Calculated properties

Ba$_{3}$In$_{6}$Al$_{6}$Si$_{6}$O$_{32}$F$_{2}$ [P$\bar{1}$] was studied in r²SCAN, where its enthalpy of formation equals -2.9 eV per atom.
the SnI$_{2}$ (01$\bar{1}$3) surface [P$\bar{3}$m1] was studied in r²SCAN+rVV10, where its surface energy equals 0.2 J/m².
Within r²SCAN, the Sc$_{5}$CoGa$_{2}$ (1 0 0) surface [Pbam] is found to have a work function of 3.0 eV.
Within r²SCAN+D4, LiB$_{18}$N$_{18}$ [C2/m] is found to have an atomic volume of 9 Å³ per atom.
Within r²SCAN, the Hf$_{4}$GaGe (1 0 3) surface [I422] is found to have a surface energy of 2.3 J/m².
Within r²SCAN+rVV10, Ge3SeS2 [Pnma] is found to have an enthalpy of formation of -0.3 eV per atom.
the ThScCu$_{4}$ (1 0 0) surface [F$\bar{4}$3m] was studied in r²SCAN, where its work function equals 3.5 eV.
Within r²SCAN, TlSr$_{2}$Cr$_{2}$OsO$_{12}$ [C2/c] (remark: the magnetic order is undecided) is found to have a net spin moment of 0.1 Bohr magnetons per atom.
In experiments on Ga2O3 (Pna21), the band gap is 4.9 eV (κ). Within HSE06, kappa-Ga$_{2}$O$_{3}$ is found to have a computed band gap of 4.3 eV.
Within HSEsol, YAgBr2Cl2 [Cmmm] is found to have a computed direct gap E$_{g}$^dir of 3.74 eV, a density of 4.11 g/cm3 and an energy above the lowest-energy combination of other phases of 66 meV/atom.
KBaCaYTe$_{4}$ [P2/m] was studied in HSE06, where its computed direct gap E$_{g}$^dir equals 2.11 eV and its computed fundamental gap including spin–orbit effects equals 1.79 eV.
Within the study of a defect (r²SCAN, against HSE06's band edges), N-site C in LiGe$_{2}$N$_{3}$ [Cmc2$_{1}$] is found to have a defect formation energy E$_{f}$ (E$_{F}$ at midgap, most favorable chemical potentials) of 3.15 eV.
Within HSE06, NaGdAg3Ir3(SO4)8 [C2] is found to have a computed band gap of 3.4 eV.
Li$_{9}$Cu$_{7}$Te$_{8}$ [F$\bar{4}$3m] was studied in DD-r²SCANH with spin-orbit coupling, where its computed band gap equals 2.0 eV.
B$_{3}$ON$_{2}$F [Pnma] was studied in r²SCAN+D4, where its bulk elastic modulus equals 58 GPa.
HgZnSn$_{2}$P$_{4}$ [I$\bar{4}$] was studied in r²SCAN+rVV10, where its enthalpy of formation equals -0.1 eV per atom.
Ta$_{10}$Te$_{5}$Se$_{13}$ [Cmc2$_{1}$] was studied in r²SCAN+rVV10, where its enthalpy of formation equals -0.8 eV per atom.
Fe$_{5}$Pd$_{7}$ [C2/m] was studied in r²SCAN, where its net spin moment equals 1.5 Bohr magnetons per atom.
SrTh2GeBiSb [P3m1] was studied in r²SCAN+rVV10, where its mean energy for a set of vacant lattice sites equals 3.01 eV.
Within r²SCAN, Ca$_{2}$BeN$_{2}$ [Ibam] is found to have an atomic volume of 12 Å³ per atom.
GdZr$_{6}$WO$_{16}$ [I$\bar{4}$m2] was studied in r²SCAN (remark: the magnetic order is undecided), where its maximum atomic magnetic moment μ$_{max}$ equals 6.88 μB, its net magnetization equals 0.34 T and its energy of the lowest non-ferromagnetic order relative to the ferromagnetic state equals -2 meV per magnetic atom.
Ca$_{3}$C$_{16}$Cl$_{2}$ [R$\bar{3}$m] was studied in r²SCAN+rVV10, where its shear modulus equals 79 GPa and its Young's modulus equals 197 GPa.
CuGaTeSe [I212121] was studied in r²SCAN+rVV10, where its density equals 5.84 g/cm3, its energy above the lowest-energy combination of other phases equals 16 meV/atom and its atomisation energy per atom equals 3.50 eV per atom.
SrPdC$_{4}$ [P6/mmm] was studied in r²SCAN, where its computed band gap equals 0.0 eV.
Within r²SCAN, the Sc$_{2}$TiO$_{5}$ (1 0 2) surface [Pnma] is found to have a surface energy of 1.0 J/m².
the CoNi$_{3}$Si$_{4}$ (0 1 2) surface [P2$_{1}$/m] was studied in r²SCAN, where its r²SCAN adsorption energy of F equals -1.99 eV.
NiZr$_{2}$N$_{3}$ [P2$_{1}$/m] was studied in r²SCAN, where its bulk elastic modulus equals 197 GPa.
Within derived from HSE06, and from the study of doping limits (r²SCAN+rVV10, against HSE06's band edges), GaAlSbAs [R3m] is found to have a width of the Fermi-level window between the doping limits of 1.97 eV.
Within r²SCAN, Hf$_{6}$C$_{5}$H [C2/m] (non-spin-polarized) is found to have an atomic volume of 13 Å³ per atom.
Mg$_{3}$AsN [Imma] was studied in r²SCAN, where its computed band gap equals 2.0 eV.
Within r²SCAN+rVV10, the Ra$_{4}$Pt$_{2}$Se (0001) surface [R$\bar{3}$m] is found to have a work function of 2.8 eV.
the AcP (1 0 0) surface [Fm$\bar{3}$m] was studied in r²SCAN, where its valence band maximum below the vacuum level equals 3.7 eV.